Q: What does PBEsol (partly with r²SCAN force constants) + T-matrix and Boltzmann transport give for Sr on Zn's site in ZnInGaO4 [R3m] (ordered model, neutral, 1e20 defects/cm³) (remark: the same calculation in r2SCAN missed its lab check; the real, disordered material conducts heat much less well)?
A: The average phonon-defect scattering rate at 0.5 THz is 0.18 ns⁻¹, the average phonon-defect scattering rate at 1 THz is 4.5 ns⁻¹, the average phonon-defect scattering rate at 1.5 THz is 66 ns⁻¹, the average phonon-defect scattering rate at 2 THz is 170 ns⁻¹, the average phonon-defect scattering rate at 3 THz is 69 ns⁻¹ and the average phonon-defect scattering rate at 4 THz is 40 ns⁻¹.

Task: estimate the r²SCAN + T-matrix and Boltzmann transport result for V_Sb in zinc-blende GaSb (charge state +3, free-carrier scattering neglected, defect concentration 1 × 10²⁰ cm⁻³) (remark: this method missed its lab check on dopants that give free carriers; the defect's scattering is probably a little low; a lower structure may have been missed; this charge state may not be the stable one).
Answer: average phonon-defect scattering rate at 0.5 THz 1.2 ns⁻¹, average phonon-defect scattering rate at 1 THz 27 ns⁻¹, average phonon-defect scattering rate at 1.5 THz 140 ns⁻¹, average phonon-defect scattering rate at 2 THz 110 ns⁻¹ and average phonon-defect scattering rate at 3 THz 78 ns⁻¹

Task: estimate the HSE06 (partly with r²SCAN force constants) + T-matrix and Boltzmann transport result for Ni$_{\mathrm{In}}$ in bixbyite In$_2$O$_3$ [Ia$\bar{3}$, no. 206] (indium site with S$_6$ site symmetry, charge -1, 2 unpaired electrons, no scattering by free carriers, 1e20 defects per cm³) (remark: the same calculation in r2SCAN missed its lab check on dopants that give free carriers; the defect's scattering is probably a little low; leaves out scattering by the defect's spin or reorientation).
Answer: average phonon-defect scattering rate at 0.5 THz 0.0066 ns⁻¹, average phonon-defect scattering rate at 1 THz 0.10 ns⁻¹, average phonon-defect scattering rate at 1.5 THz 0.51 ns⁻¹, average phonon-defect scattering rate at 2 THz 1.7 ns⁻¹, average phonon-defect scattering rate at 3 THz 19 ns⁻¹ and average phonon-defect scattering rate at 4 THz 32 ns⁻¹

Task: estimate the PBEsol (partly with r²SCAN force constants) + T-matrix and Boltzmann transport result for Zn$_{\mathrm{Si}}$ in beta-Si$_3$N$_4$ (charge q = 0, 2S = 2, n$_{def}$ = 1×10²⁰ cm⁻³) (remark: the same calculation in r2SCAN missed its lab check; leaves out scattering by the defect's spin or reorientation; this method makes the pure crystal's conductivity far too high; the force constants are rough; sensitive to a small gap between the defect's levels).
Answer: average phonon-defect scattering rate at 2 THz 7.2 ns⁻¹, average phonon-defect scattering rate at 3 THz 110 ns⁻¹, average phonon-defect scattering rate at 4 THz 290 ns⁻¹, average phonon-defect scattering rate at 6 THz 250 ns⁻¹, average phonon-defect scattering rate at 8 THz 210 ns⁻¹ and average phonon-defect scattering rate at 12 THz 160 ns⁻¹

Q: What does r²SCAN + T-matrix and Boltzmann transport give for Cl on As's site in cubic BAs [F-43m] (charge +2, no free-carrier scattering, 1e20 defects/cm³) (remark: this method missed its lab check on dopants that give free carriers; rough, as an atom is too loosely held to be harmonic)?
A: The average phonon-defect scattering rate at 1.5 THz is 18 ns⁻¹, the average phonon-defect scattering rate at 2 THz is 92 ns⁻¹, the average phonon-defect scattering rate at 3 THz is 90 ns⁻¹, the average phonon-defect scattering rate at 4 THz is 31 ns⁻¹, the average phonon-defect scattering rate at 6 THz is 55 ns⁻¹ and the average phonon-defect scattering rate at 8 THz is 69 ns⁻¹.

Q: What does PBEsol (partly with r²SCAN force constants) + T-matrix and Boltzmann transport give for C$_{\mathrm{O}}$ in tetragonal GeO$_2$ (q = -1, 1 unpaired spin, defect density 1e20 cm⁻³, without phonon-carrier scattering) (remark: the same calculation in r2SCAN missed its lab check on dopants that give free carriers; the defect's scattering is probably a little low; leaves out scattering by the defect's spin or reorientation)?
A: The average phonon-defect scattering rate at 1.5 THz is 0.13 ns⁻¹, the average phonon-defect scattering rate at 2 THz is 0.36 ns⁻¹, the average phonon-defect scattering rate at 3 THz is 2.2 ns⁻¹, the average phonon-defect scattering rate at 4 THz is 17 ns⁻¹, the average phonon-defect scattering rate at 6 THz is 44 ns⁻¹ and the average phonon-defect scattering rate at 8 THz is 37 ns⁻¹.

Q: What does HSE06 (partly with r²SCAN force constants) + T-matrix and Boltzmann transport give for As$_{\mathrm{i}}$ in zinc-blende GaP (charge state -1, free-carrier scattering neglected, defect concentration 1 × 10²⁰ cm⁻³) (remark: the same calculation in r2SCAN missed its lab check on dopants that give free carriers; the defect's scattering is probably a little low; from a small supercell, whose images affect the defect strongly)?
A: The average phonon-defect scattering rate at 0.5 THz is 0.13 ns⁻¹, the average phonon-defect scattering rate at 1 THz is 3.9 ns⁻¹, the average phonon-defect scattering rate at 1.5 THz is 92 ns⁻¹, the average phonon-defect scattering rate at 2 THz is 190 ns⁻¹ and the average phonon-defect scattering rate at 3 THz is 100 ns⁻¹.

Q: What does HSE06 (partly with r²SCAN force constants) + T-matrix and Boltzmann transport give for Ga$_{\mathrm{Zn}}$ in cubic ZnTe [F$\bar{4}$3m, no. 216] (charge state +1, free-carrier scattering neglected, defect concentration 1 × 10²⁰ cm⁻³) (remark: the same calculation in r2SCAN missed its lab check on dopants that give free carriers; the defect's scattering is probably a little low)?
A: The average phonon-defect scattering rate at 0.5 THz is 0.018 ns⁻¹, the average phonon-defect scattering rate at 1 THz is 0.39 ns⁻¹, the average phonon-defect scattering rate at 1.5 THz is 5.5 ns⁻¹ and the average phonon-defect scattering rate at 2 THz is 8.8 ns⁻¹.

Task: estimate the PBEsol (partly with r²SCAN force constants) + T-matrix and Boltzmann transport result for Cr$_{\mathrm{Zn}}$ in zincite (ZnO) (defect conc. 1E20/cm3, q = +1, 3 unpaired e⁻, excl. free-carrier scattering) (remark: the same calculation in r2SCAN missed its lab check on dopants that give free carriers; the defect's scattering is probably a little low; leaves out scattering by the defect's spin or reorientation; the longest shear waves are probably too slow; the force constants are rough; sensitive to a small gap between the defect's levels).
Answer: average phonon-defect scattering rate at 0.5 THz 0.11 ns⁻¹ and average phonon-defect scattering rate at 1 THz 2.3 ns⁻¹